DFT results

* rhombohedral LaCuO$_3$, uniaxial [0001] strain of -2%: hybrid DFT (HSE06) mean density of states in a window of roughly ±0.2 eV centred on E$_F$ 0.161 states/eV per atom
* Au$_2$SnP$_2$ (P-3m1, No. 164): DFT (LDA) mean density of states in a window of roughly ±0.2 eV centred on E$_F$ 0.466 states/eV per atom
* Cu6Sn2BiSb (P-6m2): DFT (LDA) (remark: doubtful: the k-mesh, or the interpolation on it, may be too coarse) mean density of states in a window of roughly ±0.2 eV centred on E$_F$ 0.321 states/eV per atom
* YNi$_4$GaAl$_2$ (R-3m, No. 166): optB88-vdW mean density of states in a window of roughly ±0.2 eV centred on E$_F$ 0.427 states/eV per atom